1. monoclinic HfO₂, vacant oxygen site complexed with hafnium-site titanium, charge +1, spin 1/2, on the O site with 3 Hf at a mean 2.08 Å, about C1 symmetry, nucleus: Hf with 6 O at 2.00 to 2.21 Å, 3.56 Å from the atom with the most spin: DD-PBE0 on HSE06 geometries (remark: hardly checked against measurements for such a metal; the isotropic part lacks core polarization) isotropic ¹⁷⁷Hf hyperfine coupling a -5.09 MHz, axial ¹⁷⁷Hf hyperfine coupling b (A∥ = a + 2b) 0.94 MHz